DFT results

| Formula | Symmetry | Functional | Result |
|---|---|---|---|
| orthorhombic MgPoO3 | Pnma | DFT (r2SCAN) | average volume of magnesium atoms by Bader partitioning 4.7 Å3; average volume of polonium atoms by Bader partitioning 15.5 Å3; average volume of oxygen atoms by Bader partitioning 13.4 Å3 |
| Ti6PtGa5 | Immm | DFT (r2SCAN) | average volume of titanium atoms by Bader partitioning 11.5 Å3; average volume of platinum atoms by Bader partitioning 23.9 Å3; average volume of gallium atoms by Bader partitioning 18.6 Å3 |